Computed values

KGaTe<sub>2</sub> (Cccm, orthorhombic) / WC / electron effective mass m*: 0.81 m0